First-principles data

Q: What does DFT (r2SCAN) give for ScMgPd4Sn2 (R-3m)?
A: The shear elastic modulus is 38.7 GPa, the Young's modulus of elasticity is 106 GPa, the Poisson ratio is 0.36, the density ρ is 8.87 g cm⁻³, the bulk modulus under hydrostatic loading is 130 GPa and the A^U is 2.3.

Q: What does DFT (r2SCAN) give for Ba2Pt2Au (C2/c)?
A: The number of electrons in occupied 5p states per Ba atom is 6.0, the DOS-weighted average of E − EF over occupied Ba 5p states is -13.90 eV, the number of electrons in occupied 5d states per Pt atom is 9.4, the DOS-weighted average of E − EF over occupied Pt 5d states is -2.78 eV, the number of electrons in occupied 5d states per Au atom is 9.8 and the DOS-weighted average of E − EF over occupied Au 5d states is -4.57 eV.

Q: What does DFT (r2SCAN) give for Hf2W4Al3C3 (C2/c)?
A: The maximum ρλ over the transport axes is 38.2 ×10⁻¹⁶ Ω m².

Task: estimate the r2SCAN+rVV10 result for PbH3SBr3 (Cm).
Answer: shortest H–S bond length 1.37 Å, shortest H–Br bond length 2.21 Å and shortest Pb–Br bond length 2.95 Å

Task: estimate the DFT (r2SCAN) result for NbMoAs4 (Cm).
Answer: shear elastic modulus 86.9 GPa, Young's modulus of elasticity 216 GPa, Poisson ratio 0.24, density ρ 7.68 g cm⁻³, bulk modulus under hydrostatic loading 139 GPa and A^U 0.44

Q: What does DFT (r2SCAN) give for Fe8Al2Si (C2/m)?
A: The number of electrons in occupied 3d states per Fe atom is 6.8, the DOS-weighted average of E − EF over occupied Fe 3d states is -2.62 eV, the number of electrons in occupied 3p states per Al atom is 2.6, the DOS-weighted average of E − EF over occupied Al 3p states is -3.96 eV, the number of electrons in occupied 3p states per Si atom is 3.2 and the DOS-weighted average of E − EF over occupied Si 3p states is -4.58 eV.

Q: What does DFT (r2SCAN) give for Cs3KAu2O (Immm)?
A: The size of the O NMR quadrupolar coupling CQ is 1.34 MHz and the highest O NQR frequency is 0.380 MHz.

Task: estimate the DFT (r2SCAN) result for CaSc3Al8 (P3m1).
Answer: cell volume per atom 18.7 Å³ per atom